First-principles data

crystal & symmetry & system & functional & result \\
\hline
L10 PdPt & P4/mmm & (101) surface, 6.8 Å film & DFT-PBE & average nearest-neighbor distance ⟨dNN⟩ 2.742 Å; z_max − z_min of the slab's atomic positions 4.704 Å; shortest interatomic distance 2.702 Å \\
(001) TiGeSi surface & No. 15 & d_slab = 8.6 Å & DFT-PBEsol & average nearest-neighbor distance ⟨dNN⟩ 2.538 Å; z_max − z_min of the slab's atomic positions 6.840 Å; shortest interatomic distance 2.456 Å \\
(001) tantalum digermanide surface & No. 70 & d_slab = 8.9 Å & DFT-PBEsol & average nearest-neighbor distance ⟨dNN⟩ 2.623 Å; z_max − z_min of the slab's atomic positions 7.064 Å; shortest interatomic distance 2.552 Å \\
(010) CoFe surface & No. 11 & d_slab = 16.0 Å & DFT-PBE & average nearest-neighbor distance ⟨dNN⟩ 2.413 Å; z_max − z_min of the slab's atomic positions 14.05 Å; shortest interatomic distance 2.374 Å \\
(110) V2W3 surface & No. 12 & d_slab = 4.1 Å & DFT-PBEsol & average nearest-neighbor distance ⟨dNN⟩ 2.385 Å; z_max − z_min of the slab's atomic positions 2.878 Å; shortest interatomic distance 2.327 Å \\
ordered In0.75Ga0.25S & - & atomically thin sheet & DFT-PBEsol & average nearest-neighbor distance ⟨dNN⟩ 2.447 Å; vertical height h between the lowest and highest atoms 5.147 Å; lattice constant a 3.764 Å; cell parameter along the b axis 6.534 Å; mean separation ⟨d⟩ between indium and its 4 closest neighbors 2.558 Å; mean separation ⟨d⟩ between gallium and its 4 closest neighbors 2.436 Å \\
In5PAs4 & R3m & (11-20) surface, 4.3 Å film & DFT-PBE & average nearest-neighbor distance ⟨dNN⟩ 2.593 Å; z_max − z_min of the slab's atomic positions 2.792 Å; shortest interatomic distance 2.514 Å \\
(11-20) VReB4 surface & No. 187 & d_slab = 8.6 Å & DFT-PBEsol & average nearest-neighbor distance ⟨dNN⟩ 1.865 Å; z_max − z_min of the slab's atomic positions 6.997 Å; shortest interatomic distance 1.654 Å \\
LiAg2Cd & P4/mmm & (110) surface, 9.1 Å film & DFT-PBEsol & average nearest-neighbor distance ⟨dNN⟩ 2.753 Å; z_max − z_min of the slab's atomic positions 7.689 Å; shortest interatomic distance 2.687 Å \\
SnSSe & No. 11 & atomically thin sheet, 2-layer & r²SCAN+D3(BJ) & average nearest-neighbor distance ⟨dNN⟩ 2.615 Å; vertical height h between the lowest and highest atoms 9.344 Å; mean layer spacing 6.151 Å \\
(010) GeSi4C surface & No. 44 & d_slab = 3.7 Å & DFT-PBEsol & average nearest-neighbor distance ⟨dNN⟩ 2.207 Å; z_max − z_min of the slab's atomic positions 2.737 Å; shortest interatomic distance 1.934 Å \\
(10-10) PdNiSi surface & No. 189 & d_slab = 21.2 Å & DFT-PBE & average nearest-neighbor distance ⟨dNN⟩ 2.365 Å; z_max − z_min of the slab's atomic positions 19.93 Å; shortest interatomic distance 2.281 Å \\
In2GaSb3 & Imm2 & (010) surface, 13.5 Å film & DFT-r2SCAN & average nearest-neighbor distance ⟨dNN⟩ 2.730 Å; z_max − z_min of the slab's atomic positions 11.74 Å; shortest interatomic distance 2.672 Å \\
(11-20) RhCo surface & No. 187 & d_slab = 8.0 Å & DFT-PBE & average nearest-neighbor distance ⟨dNN⟩ 2.485 Å; z_max − z_min of the slab's atomic positions 6.644 Å; shortest interatomic distance 2.413 Å \\
(100) Sr2HfSnO6 surface & No. 87 & d_slab = 11.3 Å & DFT (LDA) & average nearest-neighbor distance ⟨dNN⟩ 2.096 Å; z_max − z_min of the slab's atomic positions 10.51 Å; shortest interatomic distance 1.913 Å \\
GeSe2 & Fdd2 & (100) surface, 9.8 Å film & DFT-PBE & average nearest-neighbor distance ⟨dNN⟩ 2.372 Å; z_max − z_min of the slab's atomic positions 8.581 Å; shortest interatomic distance 2.289 Å \\
(100) ZrCuSiAs surface & No. 129 & d_slab = 3.6 Å & DFT-PBEsol & average nearest-neighbor distance ⟨dNN⟩ 2.454 Å; z_max − z_min of the slab's atomic positions 2.875 Å; shortest interatomic distance 2.357 Å \\
(110) ordered Ge0.5Si0.5O2 surface & No. 109 & d_slab = 4.3 Å & DFT-PBEsol & average nearest-neighbor distance ⟨dNN⟩ 1.743 Å; z_max − z_min of the slab's atomic positions 4.014 Å; shortest interatomic distance 1.706 Å \\
(11-20) NiAs-type nickel bismuthide surface & No. 194 & d_slab = 10.3 Å & DFT-r2SCAN & average nearest-neighbor distance ⟨dNN⟩ 2.607 Å; z_max − z_min of the slab's atomic positions 8.257 Å; shortest interatomic distance 2.551 Å \\
(110) ordered Mg0.6Zn0.4O surface & No. 139 & d_slab = 4.2 Å & DFT-PBEsol & average nearest-neighbor distance ⟨dNN⟩ 2.098 Å; z_max − z_min of the slab's atomic positions 2.232 Å; shortest interatomic distance 2.095 Å \\
InN & F-43m & (110) surface, 10.6 Å film & DFT-r2SCAN & average nearest-neighbor distance ⟨dNN⟩ 2.125 Å; z_max − z_min of the slab's atomic positions 8.930 Å; shortest interatomic distance 2.064 Å \\
(11-20) In3NP2 surface & No. 156 & d_slab = 3.9 Å & DFT-r2SCAN & average nearest-neighbor distance ⟨dNN⟩ 2.277 Å; z_max − z_min of the slab's atomic positions 2.873 Å; shortest interatomic distance 2.062 Å \\
(100) SnSi2CGe2 surface & No. 44 & d_slab = 5.4 Å & DFT-PBEsol & average nearest-neighbor distance ⟨dNN⟩ 2.172 Å; z_max − z_min of the slab's atomic positions 4.812 Å; shortest interatomic distance 1.413 Å \\
(110) RuRh2Co2 surface & No. 139 & d_slab = 3.7 Å & DFT-PBEsol & average nearest-neighbor distance ⟨dNN⟩ 2.369 Å; z_max − z_min of the slab's atomic positions 1.820 Å; shortest interatomic distance 2.257 Å \\
3R-tantalum disulphide & - & atomically thin sheet, 1 ML & PBE+D3(BJ) & average nearest-neighbor distance ⟨dNN⟩ 2.472 Å; vertical height h between the lowest and highest atoms 3.135 Å; lattice constant a 3.311 Å \\
(11-20) Al2NP surface & No. 156 & d_slab = 3.5 Å & DFT-PBE & average nearest-neighbor distance ⟨dNN⟩ 1.922 Å; z_max − z_min of the slab's atomic positions 2.786 Å; shortest interatomic distance 1.790 Å \\
(001) nickel surface & - & d_slab = 6.9 Å & DFT-PBEsol & average nearest-neighbor distance ⟨dNN⟩ 2.406 Å; z_max − z_min of the slab's atomic positions 5.100 Å; shortest interatomic distance 2.406 Å \\
(001) RhSn surface & No. 198 & d_slab = 10.3 Å & DFT-r2SCAN & average nearest-neighbor distance ⟨dNN⟩ 2.655 Å; z_max − z_min of the slab's atomic positions 8.688 Å; shortest interatomic distance 2.619 Å \\
(0001) nickelic oxide surface & No. 167 & d_slab = 8.8 Å & DFT-PBE & average nearest-neighbor distance ⟨dNN⟩ 1.869 Å; z_max − z_min of the slab's atomic positions 7.421 Å; shortest interatomic distance 1.812 Å \\
CdI2-type hafnium(IV) selenide & - & atomically thin sheet, 1 ML & PBE+D3(BJ) & average nearest-neighbor distance ⟨dNN⟩ 2.672 Å; vertical height h between the lowest and highest atoms 3.164 Å; lattice constant a 3.730 Å \\
delta′-NbN & P63/mmc & (10-10) surface, 5.2 Å film & DFT-PBE & average nearest-neighbor distance ⟨dNN⟩ 2.135 Å; z_max − z_min of the slab's atomic positions 3.793 Å; shortest interatomic distance 2.119 Å \\
(100) HfTiN surface & No. 31 & d_slab = 4.7 Å & DFT-PBE & average nearest-neighbor distance ⟨dNN⟩ 2.026 Å; z_max − z_min of the slab's atomic positions 3.090 Å; shortest interatomic distance 1.934 Å \\